First-principles data

When scheelite-type silver pertechnetate (space group #88) is calculated with ensemble Monte Carlo (on r2SCAN's valleys corrected by HSE06) (remark: with couplings borrowed from higher states), the drift velocity of electrons at 300 kV/cm is 0.37 10⁷ cm/s.